{"formula": "NH2- and H-covered AlN(10-10), each outermost Al bearing one NH2 and each outermost N one H", "case": "reaction N-AlMe(OiPr)* + NH2 → N-Al(NH2)(OiPr)* + Me (ligand's substitution by a radical; following N-H* + AlMe2(OiPr) → N-AlMe(OiPr)* + CH4; the grafted Al is bonded to one N and one NH2 of the surface), slab model with a 0.93 nm² lateral cell", "xc": "r2SCAN+rVV10", "Al–N distance for the bond formed in the reaction, in the product [Å]": 1.82}